Simulation summary

Formula & Space group & System & Functional & Remark & Bulk modulus B [GPa] & experiment \\
\hline
tetragonal Nb$_2$Rh$_2$AlSb & I$\bar{4}$2d & in the Nb$_2$Rh$_2$InSb lattice & GGA-PBEsol & - & 143 & - \\
tetragonal Ba$_2$CoOsO$_6$ & I4/mmm & in the Sr$_2$CoOsO$_6$ lattice & MACE-MPA-0 (machine-learned potential) & - & 157 & - \\
rhombohedral FePt$_3$ & R$\bar{3}$m & in the MoPt$_3$ lattice & EAM (force field) & - & 163 & - \\
orthorhombic Cd$_2$HgS$_2$Se & Imm2 & - & PET-MAD-S 1.6 (machine-learned potential) & - & 55 & - \\
monoclinic Pd$_8$Sn$_3$ & C2/m & - & GGA-PBEsol & - & 171 & - \\
rhombohedral SnS$_2$ & R$\bar{3}$m & - & r²SCAN+rVV10 & - & 36 & SnS2 (berndtite, P-3m1): bulk modulus = 29 GPa (single crystal, isothermal, linear P-V fit to 5 GPa, static compression) \\
monoclinic Ag$_2$Li$_2$TiS$_4$ & Cm & - & PET-OMat-S (machine-learned potential) & - & 32 & - \\
hexagonal Mn$_2$C & P6$_3$/mmc & - & HSE & - & 369 & - \\
PdSe2 & Pa-3 & - & GGA-PBEsol & - & 97 & - \\
tetragonal Pd$_2$CuIn & P4/mmm & - & HSE & - & 140 & - \\
TaCoNiAl5 & Pmm2 & - & EAM (force field) & doubtful: it relaxed to a cell whose proportions differ from the given one's by over 8% & 96 & - \\
La3Au2 & I4/mmm & - & GGA-PBEsol & - & 48 & - \\
cubic CrFe$_3$ & Pm$\bar{3}$m & - & MACE-MPA-0 (machine-learned potential) & - & 103 & - \\
tetragonal CuAlSiTe$_4$ & I$\bar{4}$ & - & MACE-MPA-0 (machine-learned potential) & - & 33 & - \\
tetragonal Sr$_4$SnS$_5$ & I4/m & - & PET-MAD-S 1.6 (machine-learned potential) & - & 54 & - \\
tetragonal CaLi$_2$SiTe$_4$ & I$\bar{4}$2m & - & PET-OMat-S (machine-learned potential) & - & 25 & - \\